Li2Fe2PAs (space group P4mm), spins alternating (110) planes by GGA-PBEsol (remark: doubtful: it includes the strain energy of another functional's geometry) => energy relative to the ferromagnetic start -22.67 meV per Fe atom
CoMgO2 (space group R-3m, no. 166), at 4 GPa by vdW-DF2 => magnetic moment 0.8 μB per atom